Crystal	System	Functional	Result
m-HfO2	substitutional silver impurity at the hafnium site (Ag_Hf), overall spin moment 0 μB when the defect charge is -1, 1 μB when it is -2	DFT-r2SCAN	ΔQ (-1/-2) 3.22 amu^½ Å; maximum ionic displacement between the -1 and -2 charge states 0.25 Å
4H-SiC	substitutional chlorine impurity at the carbon site (Cl_C), at the h site of C, total magnetic moment 0 μ_B for q = +3 and 1 μ_B for q = +2, metastable configuration for q = +3	DFT-r2SCAN	ΔQ (+3/+2) 1.35 amu^½ Å; maximum ionic displacement between the +3 and +2 charge states 0.23 Å